Calculated properties

Formula & Theory & Remark & Bond dissociation energy (BDE) at 0 K [eV] \\
\hline
the gas-phase dissociation AlCl3(PH3) → AlCl2(PH3) + Cl & PBE0-D3(BJ)//ωB97X-D3(BJ) & not checked against measurements & 5.06 \\